DFT results

Formula; Space group; System; Functional; Result
Cs₂KFeOF₅; I4mm, No. 107; -; r²SCAN+U; "n-type DOS effective mass 4.7 m0; N_c at 300 K 2.6e+20 cm^-3; CB1–CB2 separation within the CBM spin channel 1.29 eV; effective mass (holes) 46 m0; hole DOS mass m_dh 31 m0; effective density of states for holes at T = 300 K 4.4e+21 cm^-3"
YPuNBr₃; C2/m, No. 12; -; r²SCAN+rVV10; formation energy -2.00 eV per atom
Ca₂ZnIn₅; I4/mmm, No. 139; -; r2SCAN meta-GGA; bulk modulus 44 GPa
Fe₅Si; Cmmm, No. 65; -; r2SCAN meta-GGA; "bare intraband plasma frequency ħω_p 5.14 eV; lowest principal unscreened plasma frequency 4.79 eV; lowest plasmon frequency 18.54 eV; −Re(ε)/Im(ε) at a wavelength of 633 nm 0.19; opaque-surface solar absorptance α_sol 39 %; daylight transmission at 10 nm thickness 26 %"
Ba5As2OS; Cmc21; -; r²SCAN+rVV10; energy offset between the first and second valence bands 0.17 eV
La₂Pt₃Al₄Si; P-4m2, No. 115; -; r2SCAN meta-GGA; "number of 5d electrons per lanthanum atom in filled states 2.1; E_F-referenced center of mass of the occupied La 5d partial DOS -2.54 eV; number of 4f electrons per lanthanum atom in filled states 0.2; E_F-referenced center of mass of the occupied La 4f partial DOS -2.02 eV; number of 5d electrons per platinum atom in filled states 9.0; E_F-referenced center of mass of the occupied Pt 5d partial DOS -3.73 eV"
Pd₆SnB₂; C2/m, No. 12; 119Sn Mössbauer resonance; r2SCAN meta-GGA; "Sn isomer shift relative to CaSnO₃ or SnO₂ 1.87 mm/s; quadrupole splitting (QS) at the Sn site -1.51 mm/s; electric field gradient V_zz at Sn 17.4 ×10²¹ V/m²; quadrupole asymmetry parameter for tin 0.52"
MgPdZnGa₂; P2₁/m, No. 11; -; r2SCAN meta-GGA; "Pd–Ga nearest-neighbor distance 2.52 Å; Zn–Ga nearest-neighbor distance 2.54 Å; Mg–Pd nearest-neighbor distance 2.67 Å"